DFT results

Crystal	Space group	Case	Functional	Remark	Result	experimental value
Br2Ti	C2/m	neutral Br-site vacancy (site 2 of 2), 36-atom cell, Ti-rich	HSE06+D3(BJ)	doubtful: it includes the strain energy of another functional's geometry	formation enthalpy -0.37 eV	-
NbSSe5Sn2	Cm	-	LDA	doubtful: it includes the strain energy of another functional's geometry	formation energy referenced to the C2/m phases of NbSn2S6 and NbSn2Se6 -5.743 meV atom⁻¹	-
Rh6In3B2Sn2	P-62m	neutral In-on-Sn antisite, 26-atom cell, from the pure elements	LDA	doubtful: it includes the strain energy of another functional's geometry	formation enthalpy 0.42 eV	-
As2BaCa	P-6m2	(11-20) surface plane, 9.4 Å film	r2SCAN	-	surface energy 0.80 J/m²	-
bixbyite O3Sc2	-	W incorporated on the Sc sublattice (site 1 of 2), 1 in 16	PBEsol	-	total spin moment per cell 3 μB	-
NbNiO4	I4_1md	neutral O-site vacancy (next to 1 Nb and 2 Ni), 36-atom cell	HSE06	doubtful: the run may have ended in a false, metastable or unconverged electronic or spin state	computed widest band gap in the vicinity of the Fermi level 0.498 eV; computed E_gap (HOMO-LUMO) 0.000 eV; largest atomic spin magnetic moment 1.619 μB	-
YAuSi	P-62m	(10-10) surface, 12.0 Å film	HSE12	-	workfunction 2.80 eV	-
La5NS4	C2/m	Gd incorporated on the La sublattice (site 2 of 3), 1 in 15	HISS	-	total spin moment per cell 7.025 μB; largest atomic spin magnetic moment 7.013 μB	-
NaAg3TiTe4	P-43m	Mn substituting for Ag, 1 in 12	r2SCAN	-	unit-cell edge length a 6.585 Å; ⟨d⟩ from the doped site to its 4 NNs 2.716 Å; per-atom volume change ΔV/V_0 -0.139 %	-
Br6LiNaSn2	R3	neutral Br-site vacancy (site 2 of 2), 30-atom cell	LC-ωPBE	-	computed E_gap (HOMO-LUMO) 5.456 eV; total spin moment per cell 1 μB; largest atomic spin magnetic moment 0.321 μB	-
AlBeGaSe4	I-4	neutral Al-site vacancy, 56-atom cell, from the pure elements	SevenNet-l3i5 (machine-learned potential)	-	formation enthalpy 4.16 eV	-
BaNb7O9	P4/mmm	Bi incorporated on the Nb sublattice (site 3 of 3), 1 in 14	r2SCAN+SOC	doubtful: it includes the strain energy of another functional's geometry	ΔE_sub 5.31 eV	-
Mo2Se6Sn	Cm	-	BEEF-vdW	-	electronic DOS in a window of about ±0.4 eV centered on the Fermi energy 0.329 states/eV per atom	-
FePdNi6	P-6m2	neutral Fe-on-Ni antisite (site 1 of 2), 24-atom cell	r2SCAN	-	electronic DOS in a window of about ±0.4 eV centered on the Fermi energy 0.953 states/eV per atom; DOS spin polarization near E_F -68.70 %; total spin moment per cell 24.98 μB; largest atomic spin magnetic moment 3.150 μB	-
CrLi2NaO4	I-42m	(1 0 0) surface plane, 10.0 Å film	PBEsol	-	workfunction 4.13 eV	-
Co2N2Sr	I4/mcm	-	r2SCAN+rVV10	-	E_form -0.38 eV per atom	-
CdMg2S3	Fdd2	(0 1 0) surface plane, 6.0 Å film	PBEsol	-	ionization potential 6.13 eV	-
CSSc2	P6_3/mmc	(11-20) surface plane, 8.5 Å film	r2SCAN+rVV10	-	electron affinity 3.73 eV	-
Al5AuIrLa	Imm2	neutral Ir-site vacancy, 32-atom cell	r2SCAN	-	electronic DOS in a window of about ±0.4 eV centered on the Fermi energy 0.317 states/eV per atom	-
Cl2CuO2Sr2	I4/mmm	neutral Cl-site vacancy, 35-atom cell, from the pure elements	PBEsol	-	formation enthalpy 2.74 eV	-
ClH3K4	Cmmm	-	r2SCAN	-	unit-cell edge length a 8.319 Å; lattice parameter b 11.76 Å; length of lattice vector c 4.147 Å	-
LaPt2SiZn	P4/nmm	(1 0 0) surface plane, 8.4 Å film	r2SCAN	-	electronic DOS in a window of about ±0.2 eV centered on the Fermi energy 0.599 states/eV per atom	-
Se2TeY4	R-3m	-	PBEsol	-	bulk modulus 68 GPa	-
BaCuBiTe3	P21/m	(010) surface, 13.2 Å film	r2SCAN+SOC	doubtful: it includes the strain energy of another functional's geometry	surface energy 0.34 J/m²	-
PdSr2Zn	R3m	-	SevenNet-0 (machine-learned potential)	-	lowest ω_opt(Γ) (< 0 if imaginary) 51.42 cm^-1	-
TlAsSe3	P21	(100) surface, 14.3 Å film	r2SCAN	-	electron affinity 3.78 eV	-
La2Pd2Pt	Immm	(0 0 1) surface plane, 12.1 Å film	r2SCAN	-	surface energy 1.40 J/m²	-
MoNb2Ru	Fm-3m	Fe incorporated on the Mo sublattice, 1 in 8	HSE06	doubtful: it includes the strain energy of another functional's geometry	ΔE_sub 0.74 eV	-
Ag3Cu	P-6m2	(11-20) surface plane, 4.2 Å film	r2SCAN	-	surface energy 1.11 J/m²	-
BeCu3S4	P-43m	-	LAK	doubtful: it includes the strain energy of another functional's geometry	E_form -0.54 eV per atom	-
Hf3C2Sn	P63/mmc	-	r2SCAN	-	unit-cell edge length a 3.326 Å; length of lattice vector c 19.68 Å	a = 3.32, c = 19.61 Å
FeIr9Sn8	C2/m	close pair	MACE-MPA-0 (machine-learned potential)	-	energy of the pair relative to the two isolated defects -0.264 eV	-